Calculated properties

- wurtzite GaN doped with 33.3% Y on the cation sites, cell and ions relaxed to zero stress, one Ga<sub>32</sub>Y<sub>16</sub>N<sub>48</sub> SQS cell, single ferroelectric domain: HSE06 (remark: not checked against measurements) elastic constant C11 242 GPa, elastic constant C12 126 GPa, elastic constant C13 116 GPa, elastic constant C33 215 GPa, elastic constant C44 67 GPa